DFT results

r2SCAN meta-GGA run on TiAs₂O₇ (space group #15) finished: distance to the next valence band = 0.00 eV
r²SCAN+rVV10 run on C10H12INO6S (space group P1) finished: distance to the next valence band = 0.01 eV
r2SCAN meta-GGA run on ordered Ba₀.₅Ca₀.₅SO₄ (space group #164) finished: distance to the next valence band = 0.04 eV
r²SCAN+rVV10 run on C27H33N3O5 (space group P1) finished: distance to the next valence band = 1.02 eV
r²SCAN+rVV10 run on Cs₃BiCl₆ (space group #15) finished: distance to the next valence band = 0.00 eV
r²SCAN+rVV10 run on Fr₂S₃ (space group #36) finished: distance to the next valence band = 0.00 eV
r²SCAN+rVV10 run on ZnSb (space group #14) finished: distance to the next valence band = 0.02 eV
r²SCAN+rVV10 run on IrSeCl (space group P3m1) finished: distance to the next valence band = 0.83 eV